First-principles data

Calculations on Si–Si bond breaking by F⁻ attack on SiF3-Si(OH)3 in water (cluster model for Si) (with 3 extra explicit water molecules and 1 M etchant, via an associative route) with r2SCAN-D4/SMD//B3LYP-D4 (remark: this method missed its lab check; the change with temperature is unreliable) yield a log10 k (Eyring, per bond, k in s⁻¹, 80 °C, 1 M etchant) of -3.0.
Calculations on a nearest-neighbor In_Hf–Ti_Hf pair in baddeleyite-type HfO2 (lowest formation energy configuration for each q) with hybrid DFT (HSE06) (remark: the pair may not be bound; the supercell may bias an open shell's anisotropy; not checked against measurements) yield a lowest of the three principal elastic dipole components, charge -2, Fermi level pinned to the VBM (positive = lattice dilation) of -0.8 eV, an intermediate principal double-force moment of the defect (elastic dipole, positive = expansive), charge -2, Fermi level at the top of the valence band of 0.7 eV and an elastic dipole tensor, max. principal value (q = -2, EF at VBM, > 0 for expansion) of 8.5 eV.
Calculations on Pb_Bi in paraguanajuatite (Bi2Se3) with DD-RSH-CAM + a hydrogenic model with r2SCAN's band mass (remark: spin-orbit coupling matters here, and is left out; this method missed its lab check) yield an ε(0/-1) − Ev of 0.00 eV and an Ec − ε(0/-1) of 0.75 eV.
With ωB97M-V/C-PCM//B3LYP-D4, we obtain for the Si(NH2)3-NH2 + H3PO4 reaction in water (Si–N bond breaking, silicon nitride cluster model) (with 2 extra explicit water molecules and 1 M etchant, via an associative route) (remark: this method missed its lab check) a Gibbs free energy of association of the separated reactants into the reactant complex at 25 °C of -16.3 kJ mol⁻¹, a ΔG at 25 °C from the separated reactants to the first transition state (Si–O bond formation with hydrogen transfer) of 13.1 kJ mol⁻¹, a G_rel of the intermediate (adduct, 25 °C, separated reactants as reference) of -73.4 kJ mol⁻¹, a G(TS2) − G(separated reactants) for the Si–N bond-breaking step at 25 °C of -30.5 kJ mol⁻¹ and a product-complex free energy at 25 °C, referenced to the free reactants of -107.9 kJ mol⁻¹.
With DD-PBE0 on HSE06 geometries, we obtain for Mn on Hf's site in HfZrO4 [Pc] (polar orthorhombic phase, Hf and Zr in alternate (001) planes, charge -1, spin 2, about C1 symmetry, nucleus: Zr with 7 O at 2.04 to 2.25 Å, 3.37 Å from the atom with the most spin) (remark: not checked against measurements) a quadrupolar coupling constant of ⁹¹Zr of -22.8 MHz.
Calculations on an O atom (bonded to 1 Ga and 3 Zn; 3.53 Å from the defect) at interstitial H (charge -1; as a hydroxyl; nearest metals Zn at 2.4 Å, Ga at 2.4 Å, Zn at 2.4 Å, Zn at 2.6 Å and Ga at 3.2 Å) in amorphous Ga-Zn oxide (Ga:Zn = 1:1) with DFT (r2SCAN) (remark: not checked against measurements; a learned potential made the glass; metals trap two of the electrons; includes a lasting rearrangement of the glass; without the cell's charged background, about 0.2 eV higher per unit of positive charge; with the core hole its sign may differ) yield an initial-state O 1s core-level binding energy shift relative to the O average in the defect-free film of -0.03 eV and an initial-state O 1s core-level binding energy shift relative to the same atom in the defect-free structure of -0.37 eV.
Calculations on polar orthorhombic ZrO2 (space group Pca2_1) with 3.12% of the cations replaced by Ba and 3.12% by Mo (fully relaxed, single Zr30BaMoO64 SQS) with DFT (LDA) (remark: not checked against measurements) yield a mean electronic dielectric constant of 5.64.
With RPBE//rev-vdW-DF2, we obtain for the reaction cyclo[CH2CH2CH2CHCHCH]* → chd* + H* on Si/Ti-terminated C54-TiSi2(131) (axes a < b < c) (chd: 1,3-cyclohexadiene) (remark: not checked against measurements) a ΔE_rxn (species adsorbed separately) of 0.32 eV.
Calculations on randomly placed Mn atoms on Mo sites in Mo [Im-3m, No. 229] (defect-to-lattice-site ratio 3.0:100, initial spin moments aligned parallel) with LDA on PBEsol geometries yield a density of states at the Fermi level of 0.64 states/(eV atom).
With harmonic transition-state theory on rev-vdW-DF2, we obtain for the reaction Ru(C6H6)(chd)* + O* → Ru(cyclo[CCHCHCHCHCH])(chd)* + OH* on Ru(0001) precovered with 7.5 O per nm² (1.59 nm² cell, chd: 1,3-cyclohexadiene) (remark: this method missed its lab check on clean surfaces' barriers; a lower path, on which other bonds change too, may exist; may be too fast, as any rise to the separated fragments isn't counted) a common logarithm of the rate constant of the forward reaction in s⁻¹ per site, at 200 °C and unit coverages of -2.5, a common logarithm of the rate constant of the forward reaction in s⁻¹ per site, at 300 °C and unit coverages of 0.2 and a common logarithm of the rate constant of the forward reaction in s⁻¹ per site, at 400 °C and unit coverages of 2.1.
Calculations on Sn_Zn in cubic ZnS with r2SCAN with HSE06 band edges yield a zero-phonon line for hole capture in charge state 0 of 1.85 eV, a Franck-Condon shift dFC for capture of a hole by a center of charge 0 of 0.65 eV, a mean phonon energy Eph for capture of a hole by the 0 charge state of 28 meV, a Huang–Rhys factor (lower bound) for hole capture in the 0 charge state of 22.8, a classical barrier height Eb for nonradiative h⁺ capture at q = 0 of 0.56 eV and a PL FWHM (300 K, hole capture, initial charge 0) of 0.45 eV.
Calculations on the first intermediate in the aqueous oxidation of the Si-Si bond of SiF3-SiF3 (a cluster model of silicon) by HO2⁻ (3 further explicit waters, etchant at 1 mol/L, multistep oxidation; at this point: adduct) with ωB97M-V/SMD//B3LYP-D4 yield a Wiberg index of the scissile Si–Si bond to the leaving group of 0.76, a charge of the central Si in Knizia's intrinsic atomic orbital scheme of 1.65 e, a leaving-silicon IAO charge of 1.48 e and a Wiberg bond index (WBI) for the new Si-O bond of 0.61.
Calculations on the transition state of the gas-phase ligand exchange Pt(CH3)2(cod) + SiH(CH3)3 → PtH(CH3)(cod) + Si(CH3)4 (singlet path, step 1 of 2; cod: 1,5-cyclooctadiene) with ωB97X-D3(BJ) yield a d(Pt–C) for the bond broken by the reaction of 2.16 Å, a bond order (Mayer) of the Pt–C bond broken on going from reactants to products of 0.88, a d(Si–H) for the bond broken by the reaction of 1.58 Å, a bond order (Mayer) of the Si–H bond broken on going from reactants to products of 0.69, a distance between the Pt and H atoms that become bonded in the reaction of 1.76 Å and a MBO(Pt–H) for the bond formed during the reaction of 0.23.
With r2SCAN with a full core hole, we obtain for an O atom (neighbours Ga at 1.81 Å (which has 4 O), In at 2.13 Å (6 O), In at 2.20 Å (5 O), In at 2.63 Å (5 O); 2.5 Å from the defect) at an O vacancy (charge 0; the missing O was bonded to 2 In and 1 Ga; nearest metals Ga at 1.5 Å, In at 1.8 Å, In at 2.4 Å, Zn at 3.2 Å and Zn at 3.2 Å) in melt-quenched amorphous InGaZnO4 (quench rate 3 K/ps) (convolved with a 1 eV broadening function, energies calibrated on the observed peak of ZnO) (remark: such values missed their lab check; a learned potential made the glass) an O K-edge onset energy (σ = 0.25 Mb) of 531.83 eV, a center of gravity of the O K-edge absorption from 528 to 548 eV of 538.66 eV, an energy of the 1st of 3 peaks in the oxygen K-edge X-ray absorption spectrum of 533.4 eV, an O K-edge absorption peak energy (2nd of 3 peaks) of 535.1 eV and an energy of the 3rd of 3 absorption maxima at the oxygen K edge of 538.9 eV.
Calculations on B trapped at a vacancy of P in Mo1 P1 [P-6m2, No. 187] (nearest neighbors of B: 6 Mo) with RPBE on rescaled r2SCAN geometries (remark: not checked against measurements) yield an Eb of interstitial B to the vacancy (no ZPE, Eb > 0 for attraction) of 4.10 eV and a B–vacancy binding energy (relative to interstitial B, positive for attraction, with r2SCAN ZPE correction) of 4.11 eV.
With LC-ωPBE-D3(BJ)/SMD//B3LYP-D4, we obtain for the aqueous cleavage of the Si-O bond of SiF3-OSiH3 (a cluster model of SiO2) by OH⁻ (4 further explicit waters, etchant at 1 mol/L, associative path) (remark: this method missed its lab check) a Gibbs free energy at 25 °C of the fifth transition structure (breaking Si–O bond) referenced to the infinitely separated reactants of -25.0 kJ mol⁻¹ and a product-complex free energy at 25 °C, referenced to the free reactants of -65.7 kJ mol⁻¹.